compound & system & method & remark & isotropic part of the ⁷⁵As hyperfine interaction [MHz] & b(⁷⁵As) (anisotropic hf term, A∥ = a + 2b) [MHz] \\
\hline
zinc-blende GaAs & (Ga_{As}–N_{As}) defect complex, charge 0, spin 1, about Cs symmetry, nucleus: As with 4 Ga at 2.44 to 2.56 Å, 3.81 Å from the atom with the most spin, mean of 2 alike & HSE06 hybrid DFT & the ground state is unsure; the isotropic part lacks core polarization; in a test radical the isotropic part was over 25% off the all-electron value & 26.2 & 6.42 \\